Simulation summary

r2SCAN+rVV10 run on ZrCl4 adsorbed on hydroxylated m-HfO2(-111), 2.3 terminal + 2.3 bridging OH nm⁻², coverage 0.76 per nm², intact (remark: at best metastable, as a reacted form is lower in r2SCAN+rVV10; a bond of the surface opens) finished: shortest bond length between an Cl atom of the adsorbate and an Hf atom of the surface = 2.60 Å, shortest bond length between an Zr atom of the adsorbate and an O atom of the surface = 1.98 Å, largest Zr-Cl bond length change upon adsorption = 0.356 Å